Task: estimate the HSE06 on r²SCAN geometries result for a Zn atom (neighbours O at 1.91, 1.95, 1.98 and 2.02 Å; H at 1.76 Å; nearest metal Zn at 2.89 Å; 1.76 Å from the defect) at interstitial H (charge 0; as H on metal; nearest metals Zn at 1.8 Å, Zn at 2.4 Å, Ga at 2.4 Å, In at 2.5 Å and In at 2.9 Å) in InGaZnO4 in the amorphous phase (remark: a learned potential made the glass; the isotropic part lacks core polarization; this form is never the stable one in HSE06).
Answer: isotropic ⁶⁷Zn hyperfine coupling -52.7 MHz, principal ⁶⁷Zn hyperfine value (smallest in size) -35.6 MHz, principal ⁶⁷Zn hyperfine value (middle in size) -55.6 MHz and principal ⁶⁷Zn hyperfine value (largest in size) -66.7 MHz

Task: estimate the r²SCAN+rVV10 result for the etch step (*O)3Si(CH3) + HF(g) + HF(g) → (*O)2SiF(CH3) + *OH + HF(g) (HF breaking the Si-O back bond, with a second HF as the proton's relay) on a-SiO2 with a surface Si-CH3 concentration of 4.1 × 10¹⁴ cm⁻² (at the Si atom initially coordinated to three O at 1.61, 1.64 and 1.66 Å and one C at 1.84 Å, breaking the 1.66 Å bond, 1.45 nm² supercell) (remark: one patch of a glass that a learned potential made; one site of one small amorphous model; charges from the smooth valence density).
Answer: Bader charge of the reacting O atom at the transition state -1.56 e and Bader charge of the reacting Si atom at the transition state 3.11 e